Simulation summary

Formula & System & Functional & Remark & E$_{seg}$ at the most stable site, relative to a bulk CuAl$_2$ interstitial site (negative = bound) [eV] \\
\hline
interstitial F at the (211) twin boundary in θ-CuAl2 & area per solute atom of 0.74 nm² & GGA-PBEsol & not checked against measurements & -0.43 \\
interstitial C at the metastable form of the coincidence interface of Al-terminated θ-CuAl2(001) with Ta-terminated WC-type TaN(0001) & areal solute density 1/1.08 nm⁻², commensurate 3:15 surface cells, θ = 15°, ε(TaN) = 0.1%, -3.7% & GGA-PBEsol & not checked against measurements; an idealized interface, with no sites tried inside the TaN; the clean interface may be only metastable & -0.38 \\
interstitial C at the coincidence interface of Al-terminated θ-CuAl2(001) with Ti(0001) & one solute atom per 1.08 nm², matched at 3:15 surface cells, rotated by 15°, Ti strained by 0.1% and -3.6% & r²SCAN & not checked against measurements; an idealized interface, with no sites tried inside the Ti; the partner has distorted; the host has moments that may be an artifact; the interface was relaxed in a higher electronic state & -2.43 \\